Al₂AsInP₂ [P3m1, No. 156] | DFT-LDA | theoretical VBM–CBM gap: 0.67 eV
Ga7AlBi8 [P-4m2] | PET-OMat-S (machine-learned potential) | volume per atom: 33.9 Å3/atom
Ge₂Se₃Sn [Immm, No. 71] | DFT (PBEsol) | density ρ: 6.018 g/cm3 | mean NN distance: 2.790 Å | a-axis length: 4.012 Å | cell length b: 5.699 Å | unit-cell edge length c: 12.09 Å | average distance from the Se site to its 6 nearest neighbors: 2.847 Å
ZrSnSSe3, sheet, +2.4% uniaxial strain along a shortest lattice vector | MACE-MPA-0 (machine-learned potential) | energy relative to the unstrained structure: 3.907 meV/atom | uniaxial stress (tension positive): 1.198 N/m